First-principles data

c-BN, H interstitial defect (H_i), at the lowest point of the migration energy curve by HSE06 (remark: not checked against measurements) → lowest principal value of the elastic dipole (positive if it expands the crystal) (charge +1, Fermi level at the valence band top) 3.4 eV, middle principal value of the elastic dipole (positive if it expands the crystal) (charge +1, Fermi level at the valence band top) 5.6 eV, highest principal value of the elastic dipole (positive if it expands the crystal) (charge +1, Fermi level at the valence band top) 21.2 eV
gaseous Hf(SMe)4, name: tetrakis(methanethiolato)hafnium by binary-encounter-Bethe (BEB) theory on Hartree-Fock orbitals with an ωB97M-V threshold (remark: not checked against measurements; Hartree-Fock's electronic state may differ from DFT's) → total electron-impact ionization cross section at 10 eV 0.527 Å², total electron-impact ionization cross section at 12 eV 2.51 Å², total electron-impact ionization cross section at 15 eV 6.47 Å², total electron-impact ionization cross section at 20 eV 13.3 Å², total electron-impact ionization cross section at 30 eV 22.5 Å², total electron-impact ionization cross section at 50 eV 29.3 Å²
methylated amorphous SiO2 (a model of SiOCH), with 2.8 Si-CH3 and 1.4 OH per nm², reaction C2H3O2* + NH3 → AcOH + NH2* at a full inhibitor layer of acetic acid (bound by AcOH + OH* → C2H3O2* + H2O; 0.7 per nm²), 1.45 nm² cell by r2SCAN+rVV10 (remark: one patch of a glass that a learned potential made; the slab may have a lower form) → length of the new N-Si bond in the product 1.68 Å
gaseous TeH(SH), name: hydrido(sulfanyl)tellurium by ωB97M-V//ωB97X-D3(BJ) (remark: not checked against measurements) → vertical ionization energy 8.88 eV, adiabatic ionization energy 8.43 eV, vertical electron affinity 0.01 eV, adiabatic electron affinity 1.05 eV, anion vertical detachment energy 2.00 eV
(2×2)-O_hcp/Ru(0001) at θ_O = 0.25, surface Ru atom (bonded to O and 9 Ru, and to Zn of the adsorbate; 1.1 Å below the adsorbate-free surface's top heavy atom; one of 3 alike) beside the adsorbed product of the step ZnEt2 → ZnEt* + Et*, areal coverage of 0.99 per square nanometer by r2SCAN+rVV10 (remark: the product may have lower forms) → bond length Ru-O 2.02 Å, shortest bond length Ru-Ru 2.58 Å, longest bond length Ru-Ru 2.84 Å, bond length Ru-Zn (to the adsorbate) 2.63 Å
β-Ga2O3 in C2/m, F on O's site next to interstitial H, charge 0, on the O site with 3 Ga at 1.84 to 1.94 Å, atom: F with 3 Ga at 1.94 to 2.14 Å and 1 O at 2.51 Å, part of the defect by r²SCAN → Bader charge of F (ground state) -0.80 e
surface decomposition of NH2* to NH* + H* on the Si termination of NbSi2(10-12) by harmonic transition-state theory on r2SCAN+rVV10//rev-vdW-DF2 (remark: the same calculation in rev-vdW-DF2 missed its lab check on barriers; the surface itself rearranges) → log10 of the forward rate constant in s⁻¹ (200 °C) -0.7, log10 of the forward rate constant in s⁻¹ (300 °C) 1.7, log10 of the forward rate constant in s⁻¹ (400 °C) 3.4, log10 of the backward rate constant in s⁻¹ (300 °C, per site at unit coverages) -0.8
OH-terminated a-WO3 (4.1 OH/nm²) as a model for tungsten native oxide, MoCl5 adsorbed, 1.46 nm² periodic slab model by HSE06-D3(BJ)//r2SCAN+rVV10 (remark: not checked against measurements; one patch of a glass that a learned potential made) → molecular adsorption energy (negative if bound) -1.47 eV
bare NiO(100), reaction Ni* + TiCl4(g) → [1 Ti in Ni's place, with 2 Cl adsorbed]* + NiCl2(g) at a top Ni atom (originally bonded to 5 O), 1.38 nm² cell by HSE06-D3(BJ)//r2SCAN+rVV10 (remark: not checked against measurements) → reaction energy of the conversion -1.16 eV
surface decomposition of CH2N* to CH2* + N* on the Al termination of RuAl(100) by rev-vdW-DF2 (remark: this method missed its lab check) → activation barrier from the adsorbed reactant 1.71 eV
RhTe in P6_3/mmc, #194, no grain boundaries, completely diffuse surface scattering, orientation average by r2SCAN + a Boltzmann size-effect model (remark: not checked against measurements; its bulk resistivity comes from a calculation that missed its lab check) → square-wire resistivity at 295 K (5 nm wide) 46.9 μΩ cm, square-wire resistivity at 295 K (10 nm wide) 35.7 μΩ cm, square-wire resistivity at 295 K (20 nm wide) 30.2 μΩ cm, square-wire resistivity at 295 K (50 nm wide) 27.2 μΩ cm
Si2N2O in Cmc2_1, #36, Al–vacancy defect pair (Al_Si–V_N), q = 0 by r²SCAN (remark: such values missed their lab check) → initial-state O 1s binding-energy shift from the perfect crystal (one atom 3.0 Å from the defect's centre) 0.22 eV, initial-state N 1s binding-energy shift from the perfect crystal (one atom 3.0 Å from the defect's centre) 0.23 eV, initial-state O 1s binding-energy shift from the perfect crystal (one atom 3.2 Å from the defect's centre) 0.33 eV, initial-state Si 2p binding-energy shift from the perfect crystal (one atom 3.4 Å from the defect's centre) -0.34 eV, initial-state Si 2p binding-energy shift from the perfect crystal (one atom 3.5 Å from the defect's centre) -0.18 eV, initial-state Si 2p binding-energy shift from the perfect crystal (one atom 3.7 Å from the defect's centre) -0.16 eV